Compound & Space group & System & Theory & Remark & Result \\
\hline
the gas-phase dissociation TiF4(OMe2) → TiF3(OMe2) + F & - & - & PBE0-D3(BJ)//ωB97X-D3(BJ) & not checked against measurements & ΔE_diss(0 K) 5.32 eV \\
CH3N(CH2)CH3* dissociation into N(CH3)2* and CH2* on the Al-terminated θ-CuAl2(001) surface & - & - & rev-vdW-DF2 & - & r(C···N) of the scissile bond in the transition structure 2.06 Å; rigid-slab imaginary frequency at the first-order saddle point, given as a positive number 374 cm⁻¹; net Bader charge on the adsorbate in the activated complex -1.32 e; zero-point vibrational energy correction to the forward reaction barrier -0.13 eV \\
F on O's site in amorphous In-Ga-Zn oxide (In:Ga:Zn = 1:1:2) & - & at an O site originally bonded to Ga at 1.92 Å, Zn at 1.94 Å, Zn at 2.03 Å, In at 2.20 Å, Fermi level at the conduction band minimum, against ½F2 and ½O2 & hybrid DFT (HSE06) & a learned potential made the glass; not checked against measurements; one site in one model & E_form, charge state +1 -0.61 eV \\
the gas-phase dissociative electron attachment e⁻ + AcOMe → CH3C(O)OCH2 + H⁻ & - & parent molecule: methyl acetate & PBE0-D3(BJ)//ωB97X-D3(BJ) & not checked against measurements; a structure keeps a stray imaginary mode & thermodynamic threshold (T = 0 K) 3.43 eV \\
electron-impact fragmentation of NbCl5(OH2) gas into the anion NbCl5⁻ and the cation H2O⁺ & - & - & r²SCAN-D4//ωB97X-D3(BJ) & not checked against measurements & thermodynamic threshold (T = 0 K) 10.04 eV \\
face-centered cubic Ag & - & vacancy-assisted diffusion of substitutional Au on Ag sites, path: the lowest for long-range travel & RPBE & a rival form or path lies close; the same calculation in PBEsol missed its lab check & pressure derivative of the migration barrier, dE_m/dP 4.4 Å3; strain derivative of the migration barrier for biaxial strain in the (111) plane (tensile positive), minimum over orientations -25 meV/%; dE_m/dε for in-plane biaxial strain, (111) plane (ε > 0 in tension, max. over orientations) -21 meV/%; minimum strain derivative of the migration barrier over orientations, uniaxial stress along [100] (tensile strain positive) -46 meV/%; upper limit over orientations of the slope of hopping barrier versus tensile strain, uniaxial loading along [100] 18 meV/% \\
gaseous Mo(O)EtCl⁺ & - & doublet, cation of: chloro(ethyl)oxomolybdenum & ωB97X-D3(BJ) & - & Hirshfeld ρ_spin(C₂H₅) 0.07; Hirshfeld spin on Cl 0.04 \\
LaNi4Si & Cmmm & r2SCAN structure, axes c < a < b & r²SCAN + spin-orbit coupling + Boltzmann transport with a constant relaxation time & the same calculation in r2SCAN missed its lab check on Hall coefficients for a constant mean free path & ordinary Hall effect (OHE) coefficient in a weak a-axis magnetic field at 295 K (negative for electrons) -0.041 ×10⁻¹⁰ m³/C; low-field Hall coefficient R0 for H ∥ b at T = 295 K 0.752 ×10⁻¹⁰ m³/C; initial slope dρ_H/dB of the ordinary Hall resistivity at 295 K for B ∥ c (negative if electron-like) -2.60 ×10⁻¹⁰ m³/C; ordinary RH at 295 K (low-field limit, directional average, negative if electron-like) -0.631 ×10⁻¹⁰ m³/C \\
MoO(NH3)Cl3 bound to the (001) face of β-Mo2N terminated by both molybdenum and nitrogen & - & - & rev-vdW-DF2 & - & net QTAIM charge on the adsorbate -1.23 e; ΔWF on adsorption, 1.08 nm² per adsorbate -0.78 eV; largest harmonic frequency of the adsorbed species 3471 cm⁻¹ \\
amorphous In-Ga-Zn oxide (In:Ga:Zn = 1:3:2) & - & O atom (bonded to 2 Ga and 1 Zn; 3.10 Å from the defect) at an O vacancy holding one H (charge +1; as H on metal; the missing O was bonded to 3 Ga; nearest metals Ga at 1.7 Å, Ga at 2.0 Å, Ga at 2.2 Å, Ga at 3.5 Å and Ga at 3.5 Å) & HSE06 on r²SCAN geometries & such values missed their lab check; a learned potential made the glass & ¹⁷O C_Q 6.06 MHz \\
wurtzite GaN & - & V(N)-H(i) associate, charge +1, spin 1/2, about Cs symmetry, nucleus: N with 4 Ga at 1.90 to 1.96 Å, 3.89 Å from the atom with the most spin, mean of 2 alike & PBEsol on HSE06 geometries & this charge is never the stable one & isotropic hyperfine parameter A_iso of ¹⁴N 4.20 MHz; ¹⁴N dipolar HFCC A_dip (A∥ = A_iso + 2A_dip) 0.35 MHz; e²Qq/h (¹⁴N) 0.22 MHz; Voronoi spin population of the atom 0.007 electrons \\
Re2Al & I4/mmm & jump of one host Al atom into a neighboring Al vacancy, 2.98 Å jump with fractional vector -1, 0, 0 & PBEsol + a wind-force scattering model & the same calculation in r2SCAN missed its lab check; the calculated sign isn't robust; its sign is often wrong in transition metals & electron-wind coefficient K = Z*_wind ρ for current along the jump (negative for a push along the electron flow) 17 uOhm cm \\
loss of one H atom from adsorbed CH3C(C)CH2 to the surface, forming CH3C(C)CH* and H*, on Al-terminated RuAl(100) & - & - & optB88-vdW//rev-vdW-DF2 & not checked against measurements & reaction energy for separately adsorbed reactants and products 0.30 eV \\
Si(110)/SiO2/HfO2 stack & - & O atom (bonded to 2 Si at 1.62 to 1.64 Å with an angle of 140°; 3.3 Å from the defect's centre; 0.6 Å into the amorphous SiO2 from the Si/SiO2 interface at the channel's lower face) at a Si dangling bond (backed by three Si, a centre of the Pb family) (charge +1; 1.2 Å into the Si from the Si/SiO2 interface at the channel's lower face) in a stack & PBEsol ΔSCF on HSE06 geometries & atoms' shifts narrowly missed their lab check; one small model of the interface; a final state kept from drawing electrons into an empty level & change in the same atom's O 1s binding energy on introducing the defect 0.32 eV; initial-state O 1s binding energy shift relative to the same atom in the defect-free structure 0.45 eV; final-state contribution to the O 1s core-level shift relative to the same atom without the defect -0.13 eV \\
GaAl7N8 & Cm & Zr on Al's site, an ordered alloy, on the 4b site with 4 N neighbours at a mean 1.89 Å & hybrid DFT (HSE06) & a charge may not be stable; a lower state may be missing; a further charge may be stable; this method missed its lab check & lowest charge state that is stable -2 e \\
H/O/TiN(111) with a full O layer on the next-layer N sites and an H:O ratio of 1:3, H sitting on O & - & reaction O-H* + MoOCl4 → O-MoOCl3* + HCl, 0.93 nm² cell, gas at 10 Pa & transition-state theory on rev-vdW-DF2//r²SCAN+rVV10 & this method missed its lab check on sticking probabilities; a lower path may exist; with estimated vibrations & decadic logarithm of the reverse reaction rate constant, k in s⁻¹, at 250 °C 10.3; log10 of the reactive sticking probability at 250 °C 0.0 \\